First-principles data

| Crystal | Space group | Functional | Result | experiment |
|---|---|---|---|---|
| indium monotelluride (InTe) | P63/mmc | PBE+D3(BJ) | density 6.734 g/cm³; mean distance to the nearest neighbour 3.110 Å; lattice constant a 4.255 Å; lattice constant c 7.624 Å; shortest distance from In to another atom 3.110 Å | InTe (tetragonal, I4/mcm): density 6.29 g/cm³ |
| SrHgF3 | R3c | DFT-PBEsol | density 6.108 g/cm³; mean distance to the nearest neighbour 2.424 Å; lattice constant a 6.315 Å; lattice constant c 16.30 Å; mean distance from the Sr site to its 6 nearest neighbours 2.419 Å | - |